Computed values

r2SCAN+SOC predicts that cubic Ti6Nb2CN (Fm-3m, #225) has a calculated band gap of 0.00 eV. DFT-HSE06 predicts that anti-CdCl2-type Y2C (-0.8% (0001) biaxial strain) has a calculated band gap of 0.00 eV. Measurements on unstrained Y2C (R-3m) find a band gap of 0 eV (metallic, no gap). N12-SX predicts that cubic Laves phase NbCr2 has a calculated band gap of 0.00 eV. rev-vdW-DF2 predicts that rhombohedral ordered ZnS0.2Te0.8 (R3m, #160) (shear strain of +3.38% between the [11-20] and [0001] directions) has a calculated band gap of 0.40 eV. HISS gives hexagonal RhP (P63/mmc, #194) a calculated band gap of 0.00 eV. As measured, RhP (phase not stated) has a band gap of 0 eV (a metal, no gap). r2SCAN+rVV10 gives rhombohedral Sb2Se2Te (R-3m, #166) a calculated band gap of 0.47 eV. DFT-PBEsol gives CoCu2Pd2 (P3m1) (at 16 GPa) a calculated band gap of 0.00 eV. DFT-HSE06 gives PdAg7 (Fm-3m) a calculated band gap of 0.00 eV.